TASK gives interstitial O near the interface of amorphous HfO2 on amorphous In2O3 (5.0 Å into the amorphous In2O3 from interface 2, bonded to 2 In + 1 O at charge +2, bonded to 3 In at charge -2) (remark: one site in one model; the glass itself may hold the carrier; includes a wider rearrangement of the stack; the defect moves or rebonds away from this site; not converged with the cell's size; the same calculation in HSE06 missed its lab check) a transition level above valence band of amorphous In2O3 (0/-2) of 1.43 eV.